With DFT-LDA, we obtain for a neutral S interstitial in ZrSn4S7Se3 (P3m1) (45-atom cell, from the pure elements) (remark: doubtful: it includes the strain energy of another functional's geometry) a ΔE$_f$ of 0.4 eV.
With GGA-PBEsol, we obtain for CaLaNi$_4$Ge$_2$ (P-6m2, No. 187) a ΔH$_f$ of -0.5 eV per atom.